Computed values

[r2SCAN-D4//ωB97X-D3(BJ)] Br⁻ production by DEA to gas-phase ZnHBr with ZnH as the neutral fragment (remark: not checked against measurements): thermochemical threshold energy at 0 K = 0.74 eV